First-principles data

- Al1 K6 Na3 Sb4(0001) slab (P6₃/mmc, hexagonal), half a plane of K termination above Sb and, on the other side, half a plane of K termination above Na₃AlSb₃: r2SCAN+rVV10 γ_avg 0.46 J m⁻², occupied surface-state energy relative to the VBM 0.28 eV, energy separation of unfilled surface states below the conduction-band bottom 0.50 eV, mean tensile surface stress averaged over in-plane directions 0.1 N/m
- B1 Ba1 F1 O3 Zn1 (P6̄, hexagonal), F monovacancy: HSE06 hybrid DFT transition level ε(+1/-1) measured from the VBM 4.03 eV, transition level ε(+1/-1) measured down from the CBM 1.45 eV
- hafnium selenite(011) slab (P2₁/c, monoclinic), O termination above Se and O, from the bulk band edges: HSE06 hybrid DFT CBM depth below vacuum 3.25 eV
- ordered inverse spinel zinc orthotitanate, Zn monovacancy, crystallographic site 4a located at 0, 0.24, 0: r2SCAN with HSE06 band edges unpaired electron count at charge +3 1, unpaired electron count at charge +2 2, unpaired electron count at charge +1 1, unpaired electron count at charge 0 0.00, unpaired electron count at charge -2 0.00